optB88-vdW run on BaB2S4 [Cc], neutral B vacancy (3-fold site), 28-atom cell, from the pure elements (remark: doubtful: it includes the strain energy of another functional's geometry) finished: formation energy = 2.82 eV
DFT (r2SCAN) run on PtPdSi [F4̄3m, cubic], neutral Si antisite on the Pt site, 24-atom cell, from the pure elements finished: formation energy = 2.48 eV
DFT (r2SCAN) run on rock-salt titanium nitride [Fm3̄m, cubic], neutral interstitial H, 32-atom cell, Ti-rich finished: formation energy = 2.47 eV
DFT (LDA) run on TiSnGe₂O₈ [Cmmm, orthorhombic], neutral Sn antisite on the Ge site, 24-atom cell, from the pure elements finished: formation energy = 0.60 eV